Simulation summary

InGaZnO4 (amorphous, quench rate = 270 K/ps), In atom (bonded to 6 O; 3.91 Å from the defect) at an O vacancy holding one H (charge +1; as H on metal; the missing O was bonded to 2 In and 1 Ga; nearest metals Ga at 1.9 Å, In at 2.1 Å, In at 2.5 Å, Ga at 3.5 Å and In at 3.5 Å) / LAK on r2SCAN geometries (remark: such values missed their lab check, which had only other elements; a learned potential made the glass) / quadrupole coupling C_Q of ¹¹⁵In 251 MHz